{"compound": "Mo₃N₄Ta₃", "space_group": "P4mm", "system": "+0.5% axial strain in the [110] direction", "method": "PBE", "mean atomic volume [Å³ per atom]": 12}
{"compound": "Cu₂O₆SnW", "space_group": "R-3", "method": "PBEsol", "mean atomic volume [Å³ per atom]": 11}
{"compound": "C₂NbSb", "space_group": "P6₃mc", "method": "LDA", "remark": "doubtful: it relaxed to a cell whose proportions differ from the given one's by over 8%", "mean atomic volume [Å³ per atom]": 17}
{"compound": "Ba3B2As4", "space_group": "P212121", "system": "+2% biaxial strain in the (010) plane", "method": "SevenNet-l3i5+D3(BJ) (machine-learned potential)", "mean atomic volume [Å³ per atom]": 31}
{"compound": "TaCrN2", "space_group": "P4/mmm", "system": "+4.5% biaxial strain in the (001) plane", "method": "PBEsol", "mean atomic volume [Å³ per atom]": 10}
{"compound": "HfO₈SnZr₂", "space_group": "Amm2", "method": "MACE-MPA-0 (machine-learned potential)", "mean atomic volume [Å³ per atom]": 12}
{"compound": "AsIn₂Sb", "space_group": "R-3m", "system": "(10-10)-plane biaxial strain: +1%", "method": "PBE", "mean atomic volume [Å³ per atom]": 27}
{"compound": "Hf2ZrTiO8", "space_group": "P-4m2", "system": "+0.8% biaxial strain in the (001) plane", "method": "PET-OMAD-S (machine-learned potential)", "mean atomic volume [Å³ per atom]": 13}
{"compound": "LiNaSc₂Se₄", "space_group": "P4/mmm", "method": "PBE", "mean atomic volume [Å³ per atom]": 21}
{"compound": "As₂Ga₃P", "space_group": "I-4m2", "method": "PET-OMAD-S+D3(BJ) (machine-learned potential)", "mean atomic volume [Å³ per atom]": 21}
{"compound": "BaBiSr", "space_group": "Imm2", "method": "AM05", "mean atomic volume [Å³ per atom]": 41}
{"compound": "BaFeCoAs2", "space_group": "I-4m2", "method": "PBE", "mean atomic volume [Å³ per atom]": 20}